DFT results

Task: estimate the r²SCAN+D3(BJ) result for orthorhombic CCl$_3$F (Pnma, orthorhombic) (remark: doubtful).
Answer: hole mass (harmonic mean over directions) 4.403 m_e